Simulation summary

Within r2SCAN molecular dynamics, the recoil ejection of Ge from the surface of adsorbate-free Si0.5Ge0.5(100) with p(2×2) dimer buckling (kick along the outward normal to the Ge atom, which has 1 Ge-Ge and 2 Ge-Si bonds to the surface and lies 0.01 Å below the highest atom, 1.22 nm² cell at 0 K) (remark: not checked against measurements) is found to have an estimated outward kinetic energy of the ejected Ge atom after a recoil of 7.778 eV of 0.18 eV and an estimated outward kinetic energy of the ejected Ge atom after a recoil of 8.206 eV of 0.80 eV.